Q: What does rev-vdW-DF2 give for SiI3OCH(CH3)2 on a C54 TiSi2(131) surface terminated by both Si and Ti atoms (indexed with a < b < c) (remark: an adsorbate has partly split; some starts fell apart, so it may be short-lived)?
A: The closest O(ads)–Ti(surf) contact is 2.07 Å, the closest Si(ads)–Ti(surf) contact is 2.78 Å, the closest I(ads)–Si(surf) contact is 2.87 Å, the closest I(ads)–Ti(surf) contact is 2.71 Å, the r(C–C) within the adsorbate is 1.51 Å and the C-O bond length of the adsorbed species is 1.50 Å.

Q: What does transition-state theory on r2SCAN+rVV10 give for the reaction HfCl4 → HfCl3* + Cl* at a full inhibitor layer of ethanethiol (bound by EtSH → C2H5S* + ½ H2; 6.1 per nm²), less one molecule per cell, on clean (110) surface of tungsten (in-plane cell area 1.48 nm², pressure of the gas 10 Pa) (remark: not checked against measurements; from a constrained structure, not a true saddle; the product can fall back, so it assumes a further step that takes 1 s; the top may be a constrained point on the way into the layer; with estimated vibrations)?
A: The log10 of net reaction events per site per second at 150 °C, disregarding competing reactions is 1.1, the log10 of net reaction events per site per second at 250 °C, disregarding competing reactions is 0.6 and the log10 of net reaction events per site per second at 350 °C, disregarding competing reactions is -1.3.

Q: What does PBEsol on r2SCAN+rVV10 geometries give for a freestanding ZrO2 membrane with (101) faces and 8 cation layers, derived from the polar oIII polymorph (Pca2_1) (c-axis polarization, 1 H2O added to each side of the slab, in-plane cell area 37 Å²) (remark: not checked against measurements; includes the effect of the field from its faces' net charge; it may have no barrier to the lower form; only metastable)?
A: The surface excess energy per unit area relative to the parent crystal and gaseous H2O at 0 K, averaged over both sides is 1.005 J/m2 and the energy with respect to the bulk monoclinic (P21/c) phase and isolated H2O at 0 K is 343.2 meV per cation.

Task: estimate the scalar-relativistic r2SCAN result for a pair of neutral Na and Si atoms in vacuum (lowest-energy state found, zero impact parameter, as a function of c.m. collision energy) (remark: not checked against measurements).
Answer: classical turning point at 1000 eV 0.3534 Å and classical turning point at 3000 eV 0.2172 Å

Q: What does TASK give for V_O + 2 H near the a-HfO2/a-InGaZnO4 interface (0.0 angstroms inside the HfO2 (amorphous) from interface 1) (remark: one site in one model; one charge is only metastable; the glass itself may hold the carrier; the passivant doesn't stay bonded at the defect; includes a wider rearrangement of the stack; its depth differs with its charge; the same calculation in HSE06 missed its lab check)?
A: The Et − Ev (+4/+2), a-InGaZnO4 is 2.71 eV.

Task: estimate the rev-vdW-DF2 result for the reaction Al(hfac)(CH3)* → Al(hfac)* + CH3* on Rh(211) (hfac: hexafluoroacetylacetonate).
Answer: aluminum-carbon distance in the activated complex (bond being broken) 2.77 Å, TS imaginary mode frequency with a frozen slab (absolute value) 65 1/cm, Q_ads^TS (Bader, net) 0.34 e and ZPE correction to the forward barrier -0.04 eV

Q: What does RPBE//r2SCAN+rVV10 give for the etch step *RuOCl2 + *Cl → RuOCl3(g) (the Ru is an adatom, and takes Cl from the terrace) on Ru(0001) with 6.0 Cl per nm² on its terrace (1.01 nm² cell) (remark: not checked against measurements; the open-shell product is less sure)?
A: The maximum energy climb along the path through desorption, from any state to a later one is 1.76 eV.

Task: estimate the DFT-r2SCAN result for an O atom (bonded to 3 In and 1 Zn; 2.78 Å from the defect) at an O vacancy holding one H (charge +1; as H on metal; the missing O was bonded to 3 In and 1 Zn; nearest metals In at 2.0 Å, In at 2.4 Å, In at 2.5 Å, Zn at 2.9 Å and In at 3.4 Å) in amorphous In-Ga-Zn oxide (In:Ga:Zn = 5:1:3) (remark: such values missed their lab check; a learned potential made the glass; the structure isn't a minimum in HSE06).
Answer: ¹⁷O NMR quadrupolar coupling parameter C_Q 3.40 MHz and EFG asymmetry parameter η 0.34

Task: estimate the DFT-PBEsol result for the Ni vacancy on Al-terminated D513 Ni2Al3(10-10) (bulk-truncated surface, most stable termination) (remark: the same calculation in r2SCAN missed its lab check on pure metals' adatoms; its lowest form is Al vacancy plus Al on Ni's site; a lower path may exist).
Answer: Em (∥ [010]) 2.25 eV, activation energy Q for [010] diffusion, formation plus migration, at exact stoichiometry and 300 °C 2.47 eV, energy of the saddle point for diffusion in the [010] direction with respect to the unreconstructed defect 2.25 eV, Em (⊥ [010]) 2.43 eV, activation energy for diffusion perpendicular to [010] (formation + migration), stoichiometric crystal at 300 °C 2.65 eV and TS energy across [010] relative to the unreconstructed defect 2.43 eV

Q: What does DFT-r2SCAN give for amorphous In_10Ga_1Zn_1O_x (remark: a learned potential made the glass)?
A: The percentage of Ga atoms with coordination number 4 is 64 %, the percentage of Ga atoms with coordination number 5 is 31 % and the percentage of Ga atoms with coordination number 6 is 5 %.

Q: What does DFT-HSE06 give for a complex of a native Si interstitial and substitutional Ge in diamond cubic elemental silicon [Fd-3m] (charge -1, spin 1/2, about Cs symmetry, nucleus: Si with 4 Si at 2.34 to 2.36 Å, 5.05 Å from the atom with the most spin, mean of 2 alike) (remark: probably depends on the cell's size; sensitive to the k-mesh; the isotropic part lacks core polarization)?
A: The smallest-magnitude principal value of the ²⁹Si hyperfine tensor is -38.4 MHz, the intermediate-magnitude principal value of the ²⁹Si hyperfine tensor is -38.6 MHz and the ²⁹Si principal hyperfine coupling constant of largest magnitude is -39.7 MHz.

Q: What does r2SCAN+rVV10 give for Co_6/α-cristobalite SiO2(101), F coverage 4.9 per nm² (most stable structure located, not reacted with the substrate) (remark: this method missed its lab check; rests on an intact structure that is metastable against reacting with the surface)?
A: The detachment energy of one atom to an isolated adatom is 3.23 eV, the E_4 + E_2 − EN (adsorbed clusters, N the total number of atoms) is 3.97 eV and the E_3 + E_3 − EN (adsorbed clusters, N the total number of atoms) is 4.47 eV.

Q: What does harmonic transition-state theory on optB88-vdW//rev-vdW-DF2 give for the reaction PO* → O* + P* on Co(0001) (remark: the same calculation in rev-vdW-DF2 missed its lab check on barriers)?
A: The log10 kf(200 °C) in s⁻¹ is 6.5, the log10 kf(300 °C) in s⁻¹ is 7.5, the log10 kf(400 °C) in s⁻¹ is 8.3 and the log10 of the backward rate constant in site⁻¹ s⁻¹ at 300 °C and unit coverages is 5.0.

Task: estimate the ωB97M-V//ωB97X-D3(BJ) result for cleavage of free SeCl3⁺ into SeCl2 and Cl with the charge retained on the Cl fragment (remark: not checked against measurements).
Answer: 0 K dissociation energy 5.97 eV

Q: What does ωB97M-V/C-PCM//B3LYP-D4 give for the aqueous cleavage of the In-As bond of In(OH)2(H2O)-AsH2 (a cluster model of InAs) by HF2⁻ (3 further explicit waters, etchant at 1 mol/L, a path on which the metal first binds the new group) (remark: this method missed its lab check; includes the metal's uptake of water; the metal may hold too few waters)?
A: The Gibbs free energy of the third intermediate (bond intact, new non-water ligand on the metal) relative to the separated reactants at 25 °C is 21.5 kJ/mol, the free energy of the In–As bond-breaking transition state TS4 relative to the isolated reactants at 25 °C is 15.5 kJ/mol and the free energy of the product complex with respect to the isolated reactants at 25 °C is -3.0 kJ/mol.

Q: What does transition-state theory with Eckart tunneling on PW6B95-D3(BJ)//ωB97X-D3(BJ) give for the gas-phase protolysis SiCl4 + CH3OH → SiCl3OCH3 + HCl (remark: the same calculation in ωB97M-V missed its lab check on rates)?
A: The base-10 logarithm of the limiting high-pressure rate constant k∞ in cm³ molecule⁻¹ s⁻¹ at 100 °C is -23.8, the base-10 logarithm of the limiting high-pressure rate constant k∞ in cm³ molecule⁻¹ s⁻¹ at 200 °C is -21.7, the base-10 logarithm of the limiting high-pressure rate constant k∞ in cm³ molecule⁻¹ s⁻¹ at 300 °C is -20.3 and the base-10 logarithm of the limiting high-pressure rate constant k∞ in cm³ molecule⁻¹ s⁻¹ at 400 °C is -19.3.

Task: estimate the r2SCAN-D4//ωB97X-D3(BJ) result for the gas-phase dissociative ionization e⁻ + CF3OO → CF3O + O⁺ + 2 e⁻ (parent molecule: trifluoromethylperoxyl radical) (remark: not checked against measurements).
Answer: thermochemical threshold Eth(0 K) 16.37 eV

Q: What does r2SCAN+rVV10 give for a surface Si atom (bonded to 3 Co and 3 Si, and to Cl of the adsorbate; 0.1 Å below the adsorbate-free surface's top heavy atom) beside adsorbed atomic Cl on CoSi2(111) without adsorbates, its outer trilayer consisting of one Co plane between two Si planes (surface coverage 0.91 nm⁻²)?
A: The shortest Si–Co bond length is 2.22 Å, the longest Si–Co bond is 2.33 Å, the min. Si-Si bond distance is 2.55 Å, the longest Si-Si bond distance is 2.59 Å and the substrate–adsorbate bond distance d(Si–Cl) is 2.16 Å.

Q: What does optB88-vdW//rev-vdW-DF2 give for Ti(HBr)(NH)Br adsorbed on N/Ti-terminated TiN(100) (remark: the same calculation in rev-vdW-DF2 missed its lab check)?
A: The formation energy relative to Ti(s), HBr(g), NH3(g) and H2(g) is -3.28 eV.

Task: estimate the r2SCAN+rVV10 result for Si-doped m-ZrO2 (P21/c), 6.25 cat% Si (0% biaxial strain relative to the polar phase's (111) plane, lowest-energy orientation for this phase, one Zr30Si2O64 SQS cell) (remark: not checked against measurements; the monoclinic phase is strongly distorted).
Answer: direction-averaged clamped-strain static permittivity 26.5, out-of-plane static dielectric constant at constant strain, long axis about 55° and twofold axis about 55° off the film normal, the normal lying in its acute angle 22.2, ⟨ε∞⟩ 4.76, minimum principal value of the static relative permittivity tensor at fixed strain 17.6, intermediate principal value of the clamped static dielectric tensor 24.7 and largest eigenvalue of the static dielectric tensor at fixed strain 37.3

Task: estimate the r2SCAN + Boltzmann transport with a constant mean free path result for orthorhombic In7 K2 Sr1 [Cmcm] (structure optimized with r2SCAN, axes chosen so that c > b > a) (remark: this method missed its lab check).
Answer: apparent carrier concentration from the magnitude of the mean Hall coefficient at 295 K 1.02 ×10²² cm⁻³ and Hall mobility μH at 295 K per nanometer of mean free path 1.44 cm² V⁻¹ s⁻¹

Task: estimate the r2SCAN-D4/SMD//B3LYP-D4 result for the reaction of H3O⁺(aq) with the GaAs model cluster Ga(OH)2(H2O)-AsH2 that hydrolyzes the Ga–As bond (1 further explicit water, etchant at 1 mol/L, hydrolysis) (remark: this method missed its lab check; the vibrations don't confirm a saddle; includes the metal's uptake of water; the metal may hold too few waters; with so few waters the separated reactants lie too high, so the etchant seems too reactive).
Answer: relative free energy of TS2 at 25 °C (Ga-As cleavage, separated reactants taken as zero) 11.5 kJ/mol

Task: estimate the transition-state theory on HSE06-D3(BJ)//r2SCAN+rVV10 result for bis(cyclopentadienyl)dimethylhafnium adsorbed on a full inhibitor layer of butanethiol (bound by BuSH + OH* → C4H9S* + H2O; 3.3 per nm²), less one molecule per cell, on amorphous HfO2 surface with an OH density of 6.7 nm⁻² (A = 1.19 nm² per cell) (remark: not checked against measurements; one patch of a glass that a learned potential made; with estimated vibrations).
Answer: Arrhenius E_des for intact molecular desorption at 250 °C 0.80 eV, log10 of the rate constant for non-dissociative desorption in s⁻¹ at 150 °C 8.2, log10 of the rate constant for non-dissociative desorption in s⁻¹ at 250 °C 10.1 and log10 of the rate constant for non-dissociative desorption in s⁻¹ at 350 °C 11.3

Task: estimate the DFT-r2SCAN result for an O atom (neighbours Zn at 1.94 Å (which has 4 O), Zn at 1.96 Å (3 O), Zn at 2.16 Å (5 O), In at 2.27 Å (6 O); 2.52 Å from the defect) at an O vacancy (charge +2; the missing O was bonded to 1 In and 3 Zn; nearest metals Zn at 2.1 Å, In at 2.2 Å, Zn at 2.3 Å, Zn at 2.4 Å and In at 3.4 Å) in amorphous In-Zn oxide (In:Zn = 1:3) (remark: not checked against measurements; a learned potential made the glass; includes a lasting rearrangement of the glass; without the cell's charged background, about 0.2 eV higher per unit of positive charge; with the core hole its sign may differ).
Answer: initial-state O 1s binding energy relative to the average for oxygen in the defect-free film 0.18 eV and initial-state O 1s core-level binding energy shift relative to the same atom in the defect-free structure 0.71 eV